First-principles data

c-boron nitride, interstitial Na (Na_i); DFT-HSE06; shortest Na–B bond length, q = 0: 1.79 Å